Computed values

compound & symmetry & case & functional & remark & result \\
\hline
rhombohedral LaAlO3 & - & W_Al, 1 in 8 & LDA & - & net spin moment of the cell 3.004 μB \\
Ti2VFe & P4/mmm, No. 123 & Ta_V, 1 in 8 & LDA & - & density of states within about 0.4 eV of the Fermi level 1.089 states/eV per atom \\
Zn3GaO4 & I-42m, No. 121 & neutral Ga_Zn (site 1 of 2), 32-atom cell & HSE06 & - & density of states within about 0.4 eV of the Fermi level 0.087 states/eV per atom \\
CaPbF6 & Fm-3m & V substituting for Pb, 1 in 4 & LC-ωPBE & doubtful: the run may have ended in a false, metastable or unconverged electronic or spin state & computed widest gap near the Fermi level 6.367 eV; computed gap between filled and empty levels 0.000 eV \\
ordered Sc0.5In0.25Ga0.25N & Pmmm, No. 47 & P_N (next to 2 In and 4 Sc), 1 in 16 & HSE06 & - & computed widest gap near the Fermi level 0.798 eV; computed gap between filled and empty levels 0.798 eV \\
Ni3Sb & Pm-3m, No. 221 & - & r2SCAN & - & density of states within about 0.2 eV of the Fermi level 0.866 states/eV per atom; mean Fermi velocity 2.811 10⁵ m/s \\
YAg6Al4 & P-6m2 & - & r2SCAN+SOC & - & density of states within about 0.4 eV of the Fermi level 0.323 states/eV per atom \\
Ru3Ir & P-6m2 & (11-20) surface, 4.0 Å film & r2SCAN & - & work function 4.58 eV \\